{"compound": "free-standing (111) slab of monoclinic (P21/c) HfO2 with 2 cation layers", "system": "bare", "method": "r²SCAN+rVV10", "remark": "not checked against measurements; the k-mesh can miss a band edge", "electron affinity E_vac − EC (bulk EC, avg. of both faces) [eV]": 2.79}
{"compound": "vacuum-separated Hf0.5Zr0.5O2 (101) slab containing 8 cation planes and constructed from the non-centrosymmetric orthorhombic structure (space group Pca2_1)", "system": "polar axis c, Hf and Zr in alternate planes, at -3% biaxial strain, with 1 × (OH⁻ added on the positive face and H⁺ added on the negative face) per 35 Å² cell", "method": "r²SCAN+rVV10", "remark": "not checked against measurements; sensitive to the arrangement of H; the k-mesh can miss a band edge", "electron affinity E_vac − EC (bulk EC, surface with positive bound polarization charge) [eV]": 1.79, "electron affinity E_vac − EC (bulk EC, surface with negative bound polarization charge) [eV]": 1.79}
{"compound": "free-standing (111) slab of monoclinic (P21/c) ZrO2 with 3 cation layers", "system": "bare", "method": "r²SCAN+rVV10", "remark": "not checked against measurements; the k-mesh can miss a band edge", "electron affinity E_vac − EC (bulk EC, avg. of both faces) [eV]": 3.08}